r2SCAN+rVV10 run on trigonal ZrSe₂ (0001) on cubic Si (100), coincidence cell 3 finished: minimum atom–atom distance between film and substrate = 2.47 Å, interfacial dipole = 0.434 eV
r2SCAN+rVV10 run on hexagonal V₂AlC (0001) on cubic CdS (111)A finished: minimum atom–atom distance between film and substrate = 2.31 Å, interfacial dipole = 1.02 eV
r2SCAN+rVV10 run on tetragonal CoPt (001) on orthorhombic perovskite NdScO₃ (100) finished: minimum atom–atom distance between film and substrate = 1.91 Å, interfacial dipole = 1.11 eV
r2SCAN+rVV10 run on B2 SmRh (100) on trigonal GeO₂ (10-11), coincidence cell 2 finished: minimum atom–atom distance between film and substrate = 2.28 Å
r2SCAN+rVV10 run on Cmcm VB(010) on Ibam Ba2ZnAs2(010) finished: minimum atom–atom distance between film and substrate = 2.33 Å, interfacial dipole = 2.04 eV
r2SCAN+rVV10 run on orthorhombic FeP₂ (001) on SiO₂ (101) (P4₁2₁2), coincidence cell 3 finished: minimum atom–atom distance between film and substrate = 1.64 Å
r2SCAN+rVV10 run on orthorhombic Rb₂S₅ (001) on post-perovskite CaPtO₃ (001) finished: minimum atom–atom distance between film and substrate = 1.62 Å
r2SCAN+rVV10 run on Fm-3m Ni(110) on P21/m HfS3(001) finished: minimum atom–atom distance between film and substrate = 2.18 Å, interfacial dipole = -0.443 eV
r2SCAN+rVV10 run on face-centered cubic Pd (111) on rhombohedral GeTe (11-20) finished: minimum atom–atom distance between film and substrate = 2.31 Å, interfacial dipole = 0.565 eV
r2SCAN+rVV10 run on cubic LaPd₃ (100) on monoclinic Ag₂SiS₃ (001) finished: minimum atom–atom distance between film and substrate = 2.38 Å, interfacial dipole = 0.236 eV
r2SCAN+rVV10 run on cubic Laves phase HfMo₂ (100) on orthorhombic Bi₂SiO₅ (100) finished: minimum atom–atom distance between film and substrate = 2.03 Å, interfacial dipole = 0.990 eV
r2SCAN+rVV10 run on tetragonal NbPd₃ (001) on Nowotny–Juza LiZnP (110) finished: minimum atom–atom distance between film and substrate = 2.45 Å, interfacial dipole = 1.43 eV